First-principles data

rev-vdW-DF2//r2SCAN+rVV10 run on clean strained Si(001)-(2×1), ε∥ = +3.0%, neutral Bi atom on Si's site, cell cross-section 2.51 nm² parallel to the surface (remark: r2SCAN+rVV10 missed its lab check; a bare dimer is flat rather than buckled in some state; includes a rearrangement of the surface; its electronic state is in doubt; on this stretched face a flat dimer may be lower; the reference has a trapped carrier, so it depends on that one's depth) finished: E_seg, 9th → 4th layer, under a dimer row (negative if favorable) = -0.50 eV
HSE06-D3(BJ)//r2SCAN+rVV10 run on clean Si(001)-2×1 covered by a two-atomic-layer Ge overlayer, neutral Te atom on Si's site, cell cross-section 2.36 nm² parallel to the surface (remark: r2SCAN+rVV10 missed its lab check; includes a rearrangement of the surface; its electronic state is in doubt; may include the trapping of the dopant's carrier; the dopant has lost some of that site's bonds) finished: E_seg, 9th → 4th layer, under a dimer row (negative if favorable) = -1.08 eV
rev-vdW-DF2//r2SCAN+rVV10 run on clean Si(001)-2×1, strained by −3.0% in its plane, neutral In atom on Si's site, 2.22 nm² cell (remark: r2SCAN+rVV10 missed its lab check; includes a rearrangement of the surface; may include the trapping of the dopant's carrier) finished: E_seg, 9th → 4th layer, under a dimer row (negative if favorable) = -0.27 eV